[r2SCAN meta-GGA] Ge2Si2IBr [P2/m]: electron density-of-states effective mass = 0.50 mₑ, density of states effective mass of holes mdh = 0.73 mₑ, minimum energy separation to the next conduction band for states near the CBM = 0.11 eV, electron effective mass in the lightest direction = 0.10 mₑ, energy separation between the CBM and the opposite-spin conduction band edge = 0.00 eV, interband spacing to the next-higher band at the electron band edge = 0.19 eV